HSE06 run on silicon (Si), C_i center, charge +1, spin 1/2, about C2v symmetry, nucleus: Si with 1 C at 1.85 Å and 3 Si at 2.34 to 2.45 Å, 1.85 Å from the atom with the most spin, mean of 2 alike (remark: the isotropic part lacks core polarization) finished: ²⁹Si principal hyperfine coupling constant (smallest in magnitude) = 31.3 MHz, ²⁹Si hyperfine parameter A2 (principal values ordered by magnitude) = 31.8 MHz, largest-magnitude principal value of the ²⁹Si hyperfine tensor = 32.8 MHz